First-principles data

| formula | symmetry | functional | remark | bulk/shear modulus ratio | longitudinal speed of sound [km/s] | transverse acoustic velocity [km/s] | mean acoustic wave velocity [km/s] | ΘD [K] | κ_min [W/mK] |
|---|---|---|---|---|---|---|---|---|---|
| Ca2MnAlS5 | #36 | r²SCAN | - | 1.95 | 5.50 | 3.04 | 3.38 | 366 | 0.85 |
| Sc6MoO12 | #148 | r²SCAN | - | 2.24 | 8.14 | 4.30 | 4.81 | 638 | 1.9 |
| Y2Sc5 | C2/m | r²SCAN | metallic, and in good metals electrons carry most of the heat | 1.77 | 4.93 | 2.80 | 3.11 | 306 | 0.64 |
| ZrRhPdGa | I-4m2 | r²SCAN | metallic, and in good metals electrons carry most of the heat | 3.67 | 5.02 | 2.25 | 2.53 | 300 | 0.84 |